DFT results

With r2SCAN meta-GGA, we obtain for a neutral Ag vacancy (site 2 of 6) in Ag11CuSn3Sb (Pmm2) (32-atom cell) an average nearest-neighbor outward relaxation at the defect site of -0.051 Å and a maximum host-atom displacement of 0.181 Å.

With r2SCAN meta-GGA, we obtain for the neutral In vacancy (V<sub>In</sub>) (site 1 of 2) in ordered In<sub>0.4</sub>Ga<sub>0.6</sub>P<sub>0.8</sub>Sb<sub>0.2</sub> (P1, #1) (30-atom cell) an average nearest-neighbor outward relaxation at the defect site of -0.191 Å and a maximum host-atom displacement of 0.284 Å.

With r2SCAN meta-GGA, we obtain for the neutral O vacancy (V<sub>O</sub>) (site 4 of 6) in ScZn<sub>3</sub>InO<sub>6</sub> (R3m, #160) (33-atom cell) an average nearest-neighbor outward relaxation at the defect site of -0.054 Å and a maximum host-atom displacement of 0.074 Å.

Calculations on neutral antisite As on the In sublattice (As<sub>In</sub>) in ordered In<sub>0.4</sub>Ga<sub>0.6</sub>As<sub>0.8</sub>Sb<sub>0.2</sub> (I-4m2, #119) (30-atom cell) with r2SCAN meta-GGA yield an average nearest-neighbor outward relaxation at the defect site of -0.028 Å and a maximum host-atom displacement of 0.127 Å.

With r2SCAN meta-GGA, we obtain for the neutral Cd vacancy (V<sub>Cd</sub>) (site 3 of 3) in ordered Mg<sub>0.125</sub>Cd<sub>0.375</sub>Hg<sub>0.5</sub>Te (Pm, #6) (32-atom cell) an average nearest-neighbor outward relaxation at the defect site of -0.208 Å and a maximum host-atom displacement of 0.251 Å.

With r2SCAN meta-GGA, we obtain for neutral antisite vanadium on the Zn sublattice (next to 2 Cu, 2 V and 8 Zn) in VCuZn<sub>6</sub> (P4/mmm, #123) (32-atom cell) an average nearest-neighbor outward relaxation at the defect site of -0.020 Å and a maximum host-atom displacement of 0.082 Å.

With r2SCAN meta-GGA, we obtain for the neutral Fr vacancy (V<sub>Fr</sub>) in FrPbCO<sub>3</sub>F (P-6m2, #187) (28-atom cell) an average nearest-neighbor outward relaxation at the defect site of 0.014 Å and a maximum host-atom displacement of 0.257 Å.

Calculations on neutral antisite Pt on the Sn sublattice (Pt<sub>Sn</sub>) in Sc<sub>2</sub>PtSn (P2<sub>1</sub>/m, #11) (32-atom cell) with r2SCAN meta-GGA yield an average nearest-neighbor outward relaxation at the defect site of -0.109 Å and a maximum host-atom displacement of 0.228 Å.